Formula  Symmetry  Method  Static relative permittivity  measured
RbBiCl<sub>2</sub>F<sub>2</sub>  Cmcm  r2SCAN+rVV10  15.8  -
Li5OBr3  P4/mmm  r²SCAN  13.8  -
monoclinic sodium metathioantimonite  C2/c  r2SCAN+rVV10  23.4  -
lanthanum sulphate  C2/c  r²SCAN  8.6  -
Ba<sub>2</sub>YPO<sub>6</sub>  Fm-3m  r2SCAN+rVV10  18.3  -
calcium iodate  P2<sub>1</sub>  r²SCAN  6.7  -
NaCoSe<sub>2</sub>  P-3m1  r²SCAN  14.0  -
YSBr  Pnma  r²SCAN  11.4  -
PbBrCl  Pnma  r2SCAN+rVV10  45.7  -
Ra2IBrF2  P4mm  r²SCAN  8.9  -
La<sub>2</sub>ZnNiO<sub>6</sub>  R-3  r²SCAN  26.2  -
Hg<sub>2</sub>WTe<sub>2</sub>O<sub>8</sub>  C2/c  HSE06  11.5  -
NaLi5As2  P4/mmm  r²SCAN  28.1  -
barium zinc fluoride  I4<sub>1</sub>/a  r²SCAN  11.1  -
CaZn(SeCN)<sub>4</sub>  P1  r²SCAN  5.4  -
lutetium sesquitelluride  Fddd  r2SCAN+rVV10  17.0  -
rubidium triborate  C2  r²SCAN  4.8  -
SrLa4Ti4O15  P-3c1  PBEsol  72.4  static permittivity 43.8 (at microwave frequency)
RbScOF<sub>2</sub>  P4/mmm  r²SCAN  15.9  -
CsNbMoO6  P41  r²SCAN  110.5  -
platinum dinitride  Pa-3  r²SCAN  19.4  -
AlBS3  Cc  r²SCAN  7.9  -
β-bismuth(I) iodide  -  r2SCAN+rVV10  16.9  -
La2MgZrO6  P21/m  r²SCAN  27.8  -
KLiTe  P4/nmm  r2SCAN+rVV10  7.6  -
ScTaS<sub>4</sub>  I-4  r²SCAN  7.6  -
BaW<sub>2</sub>TeO<sub>9</sub>  P2<sub>1</sub>  r²SCAN  19.1  -
CaMg<sub>2</sub>Sb<sub>2</sub>  P-3m1  r2SCAN+rVV10  14.6  -
caesium uranate  I4/mmm  r²SCAN  11.9  -
Sr<sub>3</sub>Ca<sub>2</sub>Au<sub>2</sub>O<sub>8</sub>  Fmmm  r²SCAN  13.3  -
indium monoiodide  Cmcm  r²SCAN  49.8  static permittivity 26 (orthorhombic, 298 K)
double perovskite Sr<sub>2</sub>ScTaO<sub>6</sub>  P2<sub>1</sub>/c  r²SCAN  33.0  -